[r2SCAN meta-GGA] SnBi4S7 in Cm: calculated VBM–CBM gap = 0.69 eV
[r2SCAN meta-GGA] Cu4Al in I4/m: volume per atom = 12.0 Å3/atom
[PBEsol+SOC] Co6BGe2 in P-62m: average DOS within approximately ±0.2 eV of the Fermi level = 1.098 states/eV per atom, largest on-site spin moment = 1.003 Bohr magnetons, highest atom-resolved orbital moment mL in absolute value = 0.046 Bohr magnetons
[SevenNet-0+D3(BJ) (machine-learned potential)] copper manganese tin sulfide (Cu2MnSnS4) in Fmm2: volume per atom = 19.7 Å3/atom
[HSE06 hybrid DFT] Sr12Si3GeO4 in Pm, -1.5% uniaxial strain along [001]: calculated VBM–CBM gap = 0.77 eV
[r2SCAN meta-GGA] VMoAlGe3 in Cm, on the lattice of VMoSiGe3: ⟨dNN⟩ = 2.621 angstrom, average distance from the Al site to its 10 nearest neighbors = 2.679 angstrom
[TM] α-TeO2 in P41212, -2% uniaxial strain along [001]: energy difference ΔE with respect to the unstrained lattice = 2.279 meV per atom, axial stress under uniaxial loading (tensile positive) = -2.387 GPa
[PET-OMat-S (machine-learned potential)] ZnCd3Te4 in Pm-3m (remark: without LO-TO splitting): highest-frequency Γ mode without LO–TO splitting = 118 1/cm